interstitial O near the interface of SiO2 on Si3N4, 1.5 Å into the amorphous Si3N4 from interface 2, bonded to 3 Si at charge +2, bonded to 2 Si at charge -2
functional: r2SCAN
remark: one site in one model; the defect moves or rebonds away from this site; its depth differs with its charge; the same calculation in HSE06 missed its lab check
Hubbard U of the defect level, U_eff, with q = -1 as the middle charge state: -0.09 eV

OH-terminated α-Al₂O₃(0001) with 15.3 bridging OH nm⁻², band of the symmetric C-H stretch of CH2 bonded to two C (one mode per cell) at the reacting site after the step O-H* + Si(nPr)Cl3 → O-Si(nPr)Cl2* + HCl, cell covering 1.4 square nanometres
functional: r²SCAN+rVV10
remark: not checked against measurements; the product may have lower forms
IR intensity per cell from the dynamic dipole normal to the surface: 2.0 km/mol

subsurface interstitial F under the ferromagnetic Co(0001) surface, the most weakly bound atom of an adsorbed layer of 10.5 F atoms/nm² (5 per cell), with the others left on the surface, most stable site 2.15 to 4.3 Å deep
functional: rev-vdW-DF2
remark: metastable, as a structure with a displaced host atom lies lower
lowest of three vibrational eigenfrequencies with only the F atom free to move: 374 cm^-1
vibrational wavenumber of F in the frozen host (intermediate mode of three): 386 cm^-1
F vibrational frequency (highest of three modes, frozen lattice): 535 cm^-1

amorphous 1:3:6 indium-gallium-zinc oxide, Zn atom (neighbours O at 1.89 and 1.90 Å; nearest metal Zn at 2.63 Å; 1.75 Å from the defect) with the most spin in its sphere at an O vacancy with one H 4.0 Å away (charge 0; as H on metal; the missing O was bonded to 1 Ga and 3 Zn; the metals nearest to the vacant site are Zn at 1.6 Å, Zn at 1.7 Å, Zn at 1.8 Å, Zn at 3.5 Å and Zn at 3.5 Å)
functional: r2SCAN
remark: a learned potential made the glass; this form is never the stable one in HSE06
Ns↑ − Ns↓ in the atom's PAW sphere: 0.099 electrons
p component of the local spin magnetization in the PAW sphere: 0.071 electrons
d component of the site-projected spin magnetisation (PAW sphere): 0.004 electrons

amorphous In-Ga-Zn oxide (In:Ga:Zn = 2:1:3), O atom (bonded to 2 In and 1 Zn; 3.45 Å from the defect) at interstitial H (charge +1; as a hydroxyl; nearest metals In at 2.6 Å, Ga at 2.6 Å, In at 2.7 Å, In at 3.1 Å and In at 3.2 Å)
functional: HSE06 on r²SCAN geometries
remark: such values missed their lab check; a learned potential made the glass; includes a lasting rearrangement of the glass
¹⁷O quadrupole coupling constant (C_Q): 5.89 MHz

the reaction CoCp(CO)2* → Co(cyclo[CCHCHCHCH])(CO)2* + H* on Co/Si-terminated CoSi(100) precovered with 14.1 Si per nm², 1.56 nm² cell
functional: harmonic transition-state theory on RPBE//rev-vdW-DF2
remark: the surface itself rearranges; the barrier may be too high, as the path starts above the reactants' lowest state; may be too fast, as any rise to the separated fragments isn't counted; the reactant is unbound in this method, so this means little
decadic logarithm of the forward rate coefficient in s⁻¹ at 200 °C: 5.4
decadic logarithm of the forward rate coefficient in s⁻¹ at 300 °C: 7.0
decadic logarithm of the forward rate coefficient in s⁻¹ at 400 °C: 8.1

Ni2Si (space group Pnma), dissolved Fe, rich limits set by the pure elements or spontaneous vacancies, ignoring other compounds
functional: r2SCAN
remark: not checked against measurements
Q_int (equilibrium, Ni-rich, from the most stable site): 4.42 eV
Q_int (equilibrium, Si-rich, from the most stable site): 4.57 eV

rhodium monosilicide (space group P2₁3, no. 198), B20 structure, (001)[010] slip system sheared, remaining stresses relaxed
functional: r2SCAN
Rh–Rh distance for the most elongated Rh–Rh neighbor pair under 0% shear strain: 2.891 Å
Rh–Rh distance for the most elongated Rh–Rh neighbor pair under 1.4% shear strain: 2.909 Å
Rh–Rh distance for the most elongated Rh–Rh neighbor pair under 3.5% shear strain: 2.940 Å
Rh–Rh distance for the most elongated Rh–Rh neighbor pair under 7% shear strain: 2.999 Å
Rh–Rh distance for the most elongated Rh–Rh neighbor pair under 10.5% shear strain: 3.070 Å
Rh–Rh distance for the most elongated Rh–Rh neighbor pair under 12.2% shear strain: 3.114 Å

H₂O₂-induced oxidation in water of the Ge–S linkage in a GeH₂(OH)–SGeH₃ cluster representing GeS₂, 1 M etchant, 3 extra explicit solvent waters, competing path to the lowest found, oxidation in multiple steps
functional: ωB97M-V/C-PCM//B3LYP-D4
remark: this method missed its lab check; probably too high, as this functional overestimates saddles with a long O-O bond
maximum Gibbs energy rise from the reactants or any minimum to a later transition state at 25 °C: 150.0 kJ mol⁻¹

surface reaction MoOCl₄_ads → MoOCl₃_ads + Cl_ads on Mo(321) with 7.2 × 10¹⁴ cm⁻² of preadsorbed CH₃, 1.11 nm² of surface per periodic cell
functional: harmonic transition-state theory on rev-vdW-DF2
remark: this method missed its lab check on clean surfaces' barriers; the layer rearranges into a higher form than its reference, and a lower one may exist; the saddle has no imaginary mode on a rigid slab; the search may have missed a lower arrangement of the layer; may be too fast, as any rise to the separated fragments isn't counted
decadic logarithm of the forward rate coefficient in s⁻¹ at 200 °C: 9.8
decadic logarithm of the forward rate coefficient in s⁻¹ at 300 °C: 10.4
decadic logarithm of the forward rate coefficient in s⁻¹ at 400 °C: 10.8

clean (2 × 1) Si(001) surface, band of the Ge-C stretch of CH3 bonded to Ge (mixed with the twist of GeH2 bonded to C and Si; 2 modes per cell) at the reacting site after the step GeH3CH3(g) → GeH2CH3* + H* (at the two atoms of one dimer (bare Si and bare Si)), cell covering 2.4 square nanometres
functional: PBEsol
remark: not checked against measurements; the product may have lower forms; rough, from few k-points
IR intensity per cell summed over both in-plane directions: 33 km/mol

pseudomorphic Al0.25Ga0.75N on GaN(0001), Ga atom (bonded to 3 N at 1.98 to 2.10 Å and 1 Ga at 2.67 Å; 1.8 Å from the defect's centre; 1.7 Å into the Al0.25Ga0.75N from the interface at the Ga face (0001) of GaN) at an N vacancy (charge -1; 1.0 Å into the Al0.25Ga0.75N from the interface at the Ga face (0001) of GaN) in a stack
functional: PBEsol ΔSCF on HSE06 geometries
remark: atoms' shifts narrowly missed their lab check; one small model of the interface; the alloy is an ordered stand-in
Ga 2p binding energy shift with respect to the same atom without the defect: -0.79 eV
Ga 2p core-level shift in the initial-state approximation, with respect to the same atom in the absence of the defect: -0.28 eV
final-state (screening) contribution to the Ga 2p binding energy shift relative to the same atom in the defect-free structure: -0.51 eV